First-principles data

Crystal & Case & Functional & Remark & Core-level In 3d binding-energy shift (relative to its element's mean in the defect-free film) [eV] \\
\hline
non-crystalline InGaZnO4 formed by cooling at 3 kelvin per picosecond & In atom (with a share of the trapped electrons; neighbours O at 2.21, 2.26, 2.39, 2.40 and 2.40 Å; nearest metal Ga at 3.07 Å; 1.78 Å from the defect) at an O vacancy (charge 0; the missing O was bonded to 3 In and 1 Zn; nearest metals Zn at 1.7 Å, In at 1.8 Å, In at 2.6 Å, In at 3.1 Å and In at 3.3 Å) & r2SCAN ΔSCF & not checked against measurements; a learned potential made the glass & -0.65 \\